Computed values

crystal	system	method	remark	result
pristine rutile TiO2(110) after substitution of 2 Cl for each of 0.9 O/nm²	1.15 nm² surface cell	r2SCAN+rVV10	a rebuilt layer, which a real surface needn't reach; from a provisional projection; sensitive to the slab's thickness	mean ICOHP of the intact back bonds to O before the modification (surface Ti bonded to 1 Cl of the added atoms) -3.94 eV; mean ICOHP of the intact back bonds to O after the modification (surface Ti bonded to 1 Cl of the added atoms) -4.34 eV
initially bare amorphous HfO2, after adsorbing 10.0 HCl per nm²	1.20 nm² cell	r2SCAN+rVV10	a rebuilt layer, which a real surface needn't reach; from a provisional projection; one patch of a glass that a learned potential made	mean ICOHP of the intact back bonds to O before the modification (surface Hf bonded to 1 Cl of the added atoms) -4.69 eV; mean ICOHP of the intact back bonds to O after the modification (surface Hf bonded to 1 Cl of the added atoms) -4.48 eV
initially bare amorphous InGaZnO4, after replacing 0.9 O per nm² by 2 F each	1.16 nm² cell	r2SCAN+rVV10	from a provisional projection; one patch of a glass that a learned potential made	mean ICOHP of the intact back bonds to O before the modification (surface Ga bonded to 2 F of the added atoms) -5.37 eV; mean ICOHP of the intact back bonds to O after the modification (surface Ga bonded to 2 F of the added atoms) -5.91 eV
initially bare α-quartz SiO2(0001), closed by siloxane bridges, after replacing 7.0 O per nm² by 2 Cl each	1.44 nm² cell	r2SCAN+rVV10	a rebuilt layer, which a real surface needn't reach; from a provisional projection	mean ICOHP of the intact back bonds to O before the modification (surface Si bonded to 1 Cl of the added atoms) -9.04 eV; mean ICOHP of the intact back bonds to O after the modification (surface Si bonded to 1 Cl of the added atoms) -8.73 eV
OH-bearing a-Al2O3 + 7.2 HF(ads)/nm² in a rearranged geometry	1.11 nm² surface cell	r2SCAN+rVV10	a rebuilt layer, which a real surface needn't reach; from a provisional projection; one patch of a glass that a learned potential made	mean ICOHP of the intact back bonds to O before the modification (lifted surface Al bonded to 2 F of the added atoms) -4.61 eV; mean ICOHP of the intact back bonds to O after the modification (lifted surface Al bonded to 2 F of the added atoms) -5.63 eV